First-principles data

amorphous Si3N4 with surface densities of 4.3 NH2 and 4.3 NH per nm², reaction Ru(tmm)(CO)3 → Ru(tmm)(CO)2* + CO (Ru(tmm)(CO)3 = tricarbonyl(trimethylenemethane)ruthenium) at a full inhibitor layer of butanoic acid (bound by nPrCOOH + NH2* → C4H7O2* + NH3; 4.3 per nm²), cell footprint 1.16 nm², gas pressure set to 10 Pa / transition-state theory on r²SCAN+rVV10 (remark: not checked against measurements; from a constrained structure, not a true saddle; its edge-sharing tetrahedra may be unusually reactive; one patch of a glass that a learned potential made; the final products' energy is unknown; the slab has a lower form; with estimated vibrations) / log10(net TOF / s⁻¹) at 150 °C, without competing reactions: -36.4 / log10(net TOF / s⁻¹) at 250 °C, without competing reactions: -29.5 / log10(net TOF / s⁻¹) at 350 °C, without competing reactions: -24.7
a-Al2O3 with 7.2 F/nm², reaction F* + RuO4 → RuO4F* (bound by one of its O in the place of that F), cell footprint 1.11 nm², gas pressure set to 10 Pa / transition-state theory on optB88-vdW//r²SCAN+rVV10 (remark: r2SCAN+rVV10 missed its lab check on sticking probabilities; one patch of a glass that a learned potential made; the product can fall back, so it assumes a further step that takes 1 s; the slab has a lower form) / log10(net TOF / s⁻¹) at 150 °C, without competing reactions: -11.9 / log10(net TOF / s⁻¹) at 250 °C, without competing reactions: -12.1 / log10(net TOF / s⁻¹) at 350 °C, without competing reactions: -12.2 / log10(net TOF / s⁻¹) at 450 °C, without competing reactions: -12.3
bare (0001) face of ruthenium, reaction Ru(chd)(CO)3 → Ru(chd)(CO)2* + CO* (Ru(chd)(CO)3 = tricarbonyl(1,3-cyclohexadiene)ruthenium) at a full inhibitor layer of trimethoxy(propyl)silane (bound by Si(nPr)(OMe)3 → SiC6H15O3* + ½ H2; 1.9 per nm²), less one molecule per cell,, cell footprint 1.57 nm², gas pressure set to 10 Pa / transition-state theory on rev-vdW-DF2//r²SCAN+rVV10 (remark: not checked against measurements; an unconfirmed saddle; with estimated vibrations) / log10(net TOF / s⁻¹) at 150 °C, without competing reactions: 4.2 / log10(net TOF / s⁻¹) at 250 °C, without competing reactions: 4.2 / log10(net TOF / s⁻¹) at 350 °C, without competing reactions: 4.1
bare (110) face of molybdenum, reaction [C4H9S]* + MoOCl4 → Cl* + [C4H9S]MoOCl3* at a full inhibitor layer of butanethiol (bound by BuSH → C4H9S* + ½ H2; 5.9 per nm²), cell footprint 1.54 nm², gas pressure set to 10 Pa / transition-state theory on rev-vdW-DF2//r²SCAN+rVV10 (remark: not checked against measurements; each molecule is taken to wait as the bound ion; from a constrained structure, not a true saddle; the adsorbed precursor is ionized, so this holds only at about one per cell; the top may be a constrained point on the way into the layer; with estimated vibrations) / log10(net TOF / s⁻¹) at 250 °C, without competing reactions: -9.4 / log10(net TOF / s⁻¹) at 400 °C, without competing reactions: -5.9 / log10(net TOF / s⁻¹) at 550 °C, without competing reactions: -5.0
bare W(110), reaction [C3H7O]* + HfCl4 → Cl* + [C3H7O]HfCl3 at a full inhibitor layer of isopropanol (bound by iPrOH → C3H7O* + ½ H2; 4.0 per nm²), 1.48 nm² cell, gas at 10 Pa / transition-state theory on r²SCAN+rVV10 (remark: not checked against measurements; a higher saddle may lie on the way; an unconfirmed saddle; the separated products may be too high; with estimated vibrations) / log10(net TOF / s⁻¹) at 150 °C, without competing reactions: -12.4 / log10(net TOF / s⁻¹) at 250 °C, without competing reactions: -10.2 / log10(net TOF / s⁻¹) at 350 °C, without competing reactions: -8.7
pristine TiN(100), reaction RuCp2 → C10H9Ru* + H* (by C-H scission, with the H going to the surface's N; RuCp2 = bis(cyclopentadienyl)ruthenium) at a full inhibitor layer of acetylacetone (enol) (bound by Hacac → C5H7O2* + ½ H2; 3.4 per nm²), less one molecule per cell,, cell footprint 1.78 nm², gas pressure set to 10 Pa / transition-state theory on optB88-vdW//r²SCAN+rVV10 (remark: not checked against measurements; the product can fall back, so it assumes a further step that takes 1 s; with estimated vibrations) / log10(net TOF / s⁻¹) at 150 °C, without competing reactions: -27.8 / log10(net TOF / s⁻¹) at 250 °C, without competing reactions: -24.8 / log10(net TOF / s⁻¹) at 350 °C, without competing reactions: -22.8
dehydrated a-SiO2 (1.4 free OH nm⁻², strained and exposed Si), reaction SiH3Me → SiH2Me* + H* (opening one of the surface's Si-O bonds; SiH3Me = methylsilane), cell footprint 1.45 nm², gas pressure set to 10 Pa / transition-state theory on ωB97M-V//r²SCAN+rVV10 (remark: r2SCAN+rVV10 missed its lab check on sticking probabilities; one patch of a glass that a learned potential made; the product can fall back, so it assumes a further step that takes 1 s; the slab has a lower form) / log10(net TOF / s⁻¹) at 150 °C, without competing reactions: 0.2 / log10(net TOF / s⁻¹) at 250 °C, without competing reactions: 0.2 / log10(net TOF / s⁻¹) at 350 °C, without competing reactions: 0.1 / log10(net TOF / s⁻¹) at 450 °C, without competing reactions: -0.9
hydroxylated monoclinic ZrO2(-111), with 4.5 bridging OH per nm², reaction C6H11* + H2 → C6H12 + H* at a full inhibitor layer of 3-hexyne (bound by hexyne + H* → C6H11*; 3.0 per nm²), 1.33 nm² cell, gas at 10 Pa / transition-state theory on rev-vdW-DF2//r²SCAN+rVV10 (remark: r2SCAN+rVV10 missed its lab check on layers' densities and losses; the adsorbed and transition states count from slightly different forms of the surface; the reference surface relaxed to a lower form; with estimated vibrations) / log10(net TOF / s⁻¹) at 150 °C, without competing reactions: -29.6 / log10(net TOF / s⁻¹) at 250 °C, without competing reactions: -23.5 / log10(net TOF / s⁻¹) at 350 °C, without competing reactions: -19.4 / log10(net TOF / s⁻¹) at 450 °C, without competing reactions: -16.5